{"formula": "gas-phase ion-pair formation e⁻ + MoO2(NMe2) → MoO(NMe2)⁺ + O⁻ + e⁻", "xc": "B2GP-PLYP-D3(BJ)//ωB97X-D3(BJ)", "remark": "not checked against measurements", "0 K thermochemical limit for the reaction [eV]": 12.57}
{"formula": "pristine surface of amorphous InGaZnO4", "case": "surface In atom (bonded to 4 O, and to N of the adsorbate; 1.1 Å below the adsorbate-free surface's top heavy atom) beside intact adsorbed Zr(NMe2)4, θ = 0.86 nm⁻²", "xc": "PBEsol ΔSCF on r2SCAN+rVV10 geometries", "remark": "its lab check passed, but had no case like this; one small patch, and a learned potential made the glass; partly dissociated, with a bond stretched by over 18%", "In 3d5/2 binding energy shift relative to the substrate peak [eV]": -0.18}
{"formula": "scandium trialuminide", "sg": "No. 221", "case": "free-standing 0.61 nm thick (100) film, thickness 3 atomic layers, two Al-terminated surfaces, plus an ordered top-side Cl adlayer, areal density 6 at./nm², T = 300 K, I ∥ [011]", "xc": "r2SCAN", "remark": "not checked against measurements", "Sharvin conductance per unit width [G₀/nm]": 4.62, "ballistic conductance per unit area [×10¹⁵ S/m²]": 0.584, "per-area ballistic conductance ratio (G/A)/(G/A)_bulk": 1.02, "conductivity normalised by its bulk value at the same constant τ": 0.874, "fraction of the adsorbate-free film's ballistic conductance along the same lattice direction": 0.850}
{"formula": "O2 adsorbed on Rh(111) with an O precoverage of 11.9 nm⁻²", "case": "1.01 nm² surface supercell", "xc": "optB88-vdW//rev-vdW-DF2", "remark": "the same calculation in rev-vdW-DF2 missed its lab check on clean surfaces; an adsorbed state may be short-lived", "shift in adsorption energy vs. the clean surface (positive if weaker) [eV]": 1.38}